First-principles data

NiCuSi₄ (P4/mmm) by DFT (PBEsol) → calculated electronic band gap 0.00 eV
Ti2Nb2In (R-3m) by r2SCAN meta-GGA → magnetic moment per atom 0.00 Bohr magnetons per atom
beta-CuAlO₂ by HSE06 hybrid DFT → calculated electronic band gap 2.15 eV
Sc₄ON₃ (Pm3̄m) by r2SCAN meta-GGA → spectral width of the transparent region above the lowest plasmon frequency 0.77 eV, bandwidth of hyperbolic dispersion 0.00 eV, chroma C* 29, L* 33, redness (a*) -3, CIELAB yellow-blue coordinate b* -29